Calculated properties

Compound; System; Functional; Remark; Segregation energy from an interstitial site in bulk Ir (negative if bound) (most stable site) [eV]
B solute atom at the Σ3 (112) symmetric tilt grain boundary about [1-10] in fcc Ir; one impurity atom per 0.72 nm²; PBEsol; the same calculation in r2SCAN missed its lab check; -1.73